aminated m-HfO2(001) (3.8 μ-NH2 nm⁻², 3.8 μ-OH nm⁻²), O atom (in C7H5CoO2; bonded to C, and to Hf of the surface) of reacted CoCp(CO)2 (turned into C7H7CoNO2 (with NH2 from the slab, on Hf)), coverage 0.95 per nm² by HSE06 ΔSCF on r²SCAN+rVV10 geometries (remark: its lab check passed, but had no case like this; the surface is metastable, as it has a lower form; other products may be lower) -> core-level O 1s binding energy (from the vacuum level of the adsorbate-free surface, calibrated to one measured line) 537.07 eV, core-level O 1s binding-energy shift (relative to the substrate's own line) 2.38 eV